formula, system, theory, remark, "site-averaged oxygen K-edge X-ray absorption centroid shift (16 sites, each referenced to the same atom without the defect) [eV]", "shift in the center of gravity of the O K-edge absorption spectrum relative to the same atom in the defect-free structure, lowest value among 16 sites [eV]", "shift in the centre of gravity of the O K-edge absorption with respect to the same atom in the absence of the defect, maximum across 16 sites [eV]", "site-to-site variation in the centroid shift of the oxygen K-edge absorption spectrum (1σ, 16 sites) [eV]"
low-density amorphous InGaZnO4 (5.53 g/cm³), hydroxyl's O at interstitial H (charge +1), r2SCAN with a full core hole, such values missed their lab check; a learned potential made the glass; some sites aren't minima in HSE06; some sites include a lasting rearrangement of the glass, 0.88, 0.55, 1.31, 0.24